{"compound": "orthorhombic ordered Ga₀.₃₇₅Al₀.₆₂₅As", "space_group": "Pmm2", "system": "substitutional Sn impurity at the Ga site (site 2 of 2), 1 in 6", "method": "rVV10", "theoretical max. energy gap near EF [eV]": 0.895, "theoretical ε(lowest unoccupied) − ε(highest occupied) [eV]": 0.000}
{"compound": "SnGe4Se3Te2", "space_group": "Cm", "system": "neutral Sn-on-Te antisite (3-fold site), 30-atom cell, from the pure elements", "method": "LDA", "remark": "doubtful: it includes the strain energy of another functional's geometry", "E_f [eV]": 1.3}